DFT results

formula & symmetry & case & method & density of states N(E) averaged over approximately E$_{F}$ ± 0.4 eV [states/eV per atom] \\
\hline
Mn$_{2}$B (dimanganese boride) & Fddd & under biaxial strain of +3% in the (100) plane & WC & 1.085 \\